Calculated properties

| Crystal | Case | Functional | Remark | Result |
|---|---|---|---|---|
| Ti₄P₃/aluminum nitride (0001) Schottky contact | - | r²SCAN with HSE06 band edges | this method failed its lab check | electron Schottky barrier 2.48 eV; hole Schottky barrier 3.13 eV |
| cubic silicon(110)/cubic aluminum phosphide (110) junction | - | r²SCAN+rVV10 | this method missed its lab check | conduction-band edge of the film above that of the substrate -0.06 eV |
| hexagonal molybdenum diselenide (0001) grown on orthorhombic ruthenium diantimonide (010) | - | r²SCAN+rVV10 | - | work of separation (WoS) 0.36 J/m²; minimum atom–atom distance between film and substrate 3.40 Å; potential step due to the interface dipole 0.08 eV |
| I4/mmm Ba2SnO4(001) on P4/nmm SnO(001) | - | r²SCAN+rVV10 with HSE06 band edges | - | valence-band edge of the film above that of the substrate -1.13 eV; conduction-band edge of the film above that of the substrate 3.05 eV |
| As in place of Ge or Si at the interface of NiSi0.5Ge0.5(10-1) on Si0.5Ge0.5(111) | 0.94×10¹⁴ per cm² | DFT-r2SCAN | an idealized interface; this method failed its lab check | segregation energy E_seg from the Si₀.₅Ge₀.₅ interior -1.10 eV; segregation energy E_seg from the NiSi₀.₅Ge₀.₅ interior -0.69 eV; ΔΦ_Bn (doped − undoped) 0.01 eV |
| cubic scandium monosulfide (100) grown on cubic TaRuSb(110) | - | r²SCAN+rVV10 | this method failed a lab check: work of separation | work of separation (WoS) 1.70 J/m² |
| hexagonal aluminum nitride (10-10) grown on cubic ruthenium aluminide (100) | - | r²SCAN+rVV10 | this method missed its lab check | high-frequency relative permittivity ε_∞ of the film normal to the interface 4.20 |
| Si-site Ga at the interface of TiSi₂(111) (C54 structure) with silicon (001) | 0.56×10¹⁴ per cm² | DFT-r2SCAN | the reference site may not be converged; an idealized interface; this method failed its lab check | E(impurity at interface) − E(impurity in bulk Si) -0.90 eV; difference in dopant formation energy, interface minus bulk C54-TiSi₂ -0.74 eV |
| P63/mmc Cr2AlC(10-10) on Fm-3m GeTe(100) | - | r²SCAN+rVV10 with HSE06 band edges | this method failed a lab check: a barrier's change between two metals on one substrate | electron Schottky barrier 0.14 eV; hole Schottky barrier 0.14 eV |
| titanium dioxide (112) [I4₁/amd]/monoclinic lanthanum disilicate (011) junction | - | r²SCAN+rVV10 with HSE06 band edges | - | valence-band edge of the film above that of the substrate -2.09 eV; conduction-band edge of the film above that of the substrate -5.44 eV |
| trigonal tellurium(10-10) grown on orthorhombic zinc orthostannate (010) [spinel (110)] | - | r²SCAN+rVV10 | - | work of separation (WoS) 0.76 J/m²; minimum atom–atom distance between film and substrate 2.18 Å; potential step due to the interface dipole -0.09 eV |
| Rh₃Te₂/aluminum nitride (0001) Schottky contact | - | DFT-r2SCAN | - | interfacial energy 2.12 J/m² |